formula & space group & system & theory & summed spin population Σρ(Hf) [electrons] & summed spin population Σρ(N) [electrons] & summed spin population Σρ(O) [electrons] & summed spin population Σρ(Ti) [electrons] \\
\hline
monoclinic HfO2 & P21/c, no. 14 & (Ti(Hf)–N(i)) defect complex, defect charge +2, electron spin 1/2, point symmetry ~C1 & r2SCAN on HSE06 geometries & 0.02 & 0.66 & 0.31 & 0.01 \\